Compound, Symmetry, System, Functional, Result, expt.
Hf₂SnS₆, #12, "free-standing 2D crystal, number of layers: 1", PBE+D3(BJ), formation energy from the elements -1.19 eV per atom, -
Ga₃AlN₂As₂, #35, "neutral Al vacancy defect, relative to the pure elements, supercell of 32 atoms", PET-MAD-S 1.6 (machine-learned potential), formation enthalpy 2.71 eV, -
NaLiSiH6, F-43m, "(110) surface, 7.5 Å film", PBE+D3(BJ), ionization potential 4.59 eV, -
Ti₃GeO₈, #12, -, DFT-PBEsol, formation energy from the elements -2.79 eV per atom, -
bismuth phosphate, #63, -, MACE-MPA-0 (machine-learned potential), formation energy from the elements -2.14 eV per atom, "BiPO4 (monoclinic, P21/c): formation enthalpy = -1173 kJ/mol, or -2.026 eV/atom"
TiMo₂RuN₂, #44, -, WC, D(E) averaged from about 0.4 eV below to about 0.4 eV above E_F 0.571 states/eV per atom, -
MgZn3O4, R3m, "(11-20) surface, 8.1 Å film", DFT-PBEsol, ⟨d_NN⟩ 1.914 angstrom; film thickness t from the outermost nuclear positions 6.462 angstrom; minimum distance between any two atoms 1.840 angstrom, -
Cd2ZnS3, C2, -, DFT-PBEsol, unit-cell edge length a 12.68 angstrom; b 5.649 angstrom; c-axis length 8.012 angstrom; density 4.719 g/cm3; ⟨d_NN⟩ 2.391 angstrom; angle between the a and c axes of the conventional cell 108.7 °, -
LuReNiAl, #216, "(110) surface, d_slab = 4.4 Å", DFT-PBEsol, ⟨d_NN⟩ 2.534 angstrom; film thickness t from the outermost nuclear positions 3.368 angstrom; minimum distance between any two atoms 2.489 angstrom, -
ordered TaSi₀.₅Ge₀.₅, #25, "Ga replacing Si, on 1 of 8 sublattice sites", DFT-r2SCAN, D(E) averaged from about 0.4 eV below to about 0.4 eV above E_F 0.350 states/eV per atom, -
La₅YO₉, #8, "neutral La vacancy defect (site 1 of 5), relative to the pure elements, supercell of 45 atoms", DFT-PBEsol, formation enthalpy 12.48 eV, -
W3Mo2, I4/mmm, "neutral H interstitial, 25-atom cell", DFT-PBEsol, largest displacement magnitude among host-lattice atoms 0.069 angstrom, -